GAM run on rhombohedral MgHg2ZnSe4 in R3m, +2.4% [0001] uniaxial strain finished: total energy per atom referenced to zero strain = 2.874 meV per atom, σ (uniaxial, tension positive) = 1.380 GPa